DFT results

| Crystal | Case | Theory | Remark | Forward activation energy [eV] | Reverse reaction barrier [eV] | Energy of reaction (final minus initial state) [eV] |
|---|---|---|---|---|---|---|
| Si DB backed by three Si atoms near the Si(001)/HfSiO₄ interface | 0.5 Å into the Si from interface 2, the lower (001) face of Si against HfSiO4, total charge 0, reaction: Si-H + H2O → Si-OH + H2 | HISS | one path at one site in one model; an end point may not be fully relaxed; not checked against measurements | 1.44 | 1.86 | -0.42 |